compound, symmetry, system, theory, result
Mo2WC3, No. 187, "Nb(Mo), 25% Nb", AM05, density of states within about 0.4 eV of the Fermi energy 0.299 states/eV per atom
W3TaSe8, No. 25, -, rev-vdW-DF2, density of states within about 0.4 eV of the Fermi energy 0.262 states/eV per atom
W3Nb2, No. 139, "V(W)^0 (next to 4 Nb and 4 W), 25-atom cell", rev-vdW-DF2, density of states within about 0.4 eV of the Fermi energy 0.681 states/eV per atom
Ru3PbO8, No. 12, "Fe(Ru) (site 2 of 2), 1 in 6", PBEsol, density of states within about 0.4 eV of the Fermi energy 0.589 states/eV per atom; spin polarization near the Fermi level -5.14 %; total spin magnetic moment of the cell 0.515 μB; highest spin moment of any atom 1.487 μB